Calculated properties

* Zn7GeO8 in Cm: r2SCAN meta-GGA calculated band gap 0.59 eV
* tetragonal Sc$_{4}$Te in P-42$_{1}$c: DFT (PBEsol) electronic DOS in a window of about ±0.2 eV centered on the Fermi energy 0.991 states/eV per atom